First-principles data

crystal, case, method, remark, result
"gallium dangling bond back-bonded to three N atoms with an Cl atom added, near the interface of Si3N4 on the polar faces of Al0.25Ga0.75N", "0.6 Å into the Al0.25Ga0.75N from interface 1, the metal face, (0001), of Al0.25Ga0.75N against Si3N4", HISS, one site in one model; a metastable level in HSE06; a lower structure may be missing; the passivant also bonds to other atoms; the carrier is trapped on other atoms nearby; the same calculation in HSE06 missed its lab check, (+1/0) charge transition level above the VBM of Al0.25Ga0.75N 1.16 eV
interstitial O near the interface of SiO2 with Al0.25Ga0.75N of either polarity, "0.5 Å into the amorphous SiO2 from interface 2, the N face, (000-1), of Al0.25Ga0.75N against SiO2, bonded to 1 Ga + 1 Si at charge +2, bonded to 1 Ga + 1 Si at charge -2", HISS, one site in one model; includes a wider rearrangement of the stack; the defect moves or rebonds away from this site; an unsure charge correction; its depth differs with its charge; the same calculation in HSE06 missed its lab check, (0/-2) charge transition level above the VBM of Al0.25Ga0.75N 2.68 eV